Calculated properties

CoO6OsSr2 in I4/m / r2SCAN meta-GGA / largest atomic moment 2.73 μB / magnetisation 0.00 T / size of the spin polarisation at Fermi level 0.0 %
Cs7Na5Ce4F24 in Cm / r²SCAN+U / density 4.41 g/cm³ / energy above competing phases 29 meV/atom